Calculated properties

monoclinic N3 V4 Zn3 Zr2 in C2/c by r²SCAN -> energy of formation -0.98 eV per atom
triclinic Ag2 F3 H1 in P-1 by r²SCAN -> energy of formation -1.31 eV per atom